Calculated properties

crystal  system  theory  Wiberg bond index (WBI) for the In-N bond to the departing group  IAO net charge q(In) of the central atom [e]  intrinsic atomic orbital (IAO) charge of the departing nitrogen [e]  Wiberg bond index of the forming In–Cl bond
first transition state for In–N bond cleavage in In(OH)₂(H₂O)-NHIn(OH)₂(H₂O) (InN cluster model) by HCl in water  3 further explicit waters, etchant at 1 mol/L, its parts already together, a path on which the metal first binds the new group; at this point: In-Cl forms  ωB97M-V/SMD//B3LYP-D4  0.48  1.50  -1.00  0.21